DFT results

Q: What does DFT-HSE06 give for a carbon dangling bond (three silicon neighbors) with added fluorine near the interface between SiO2 and the polar faces of 4H-SiC (model 2) (d = 0.9 Å into 4H-SiC, interface 2: SiO2/C-face 4H-SiC(000-1)) (remark: one site in one model; shallow levels aren't counted; a lower structure may be missing)?
A: The q (stable for all EF in the 4H-SiC gap) is 0.00 e.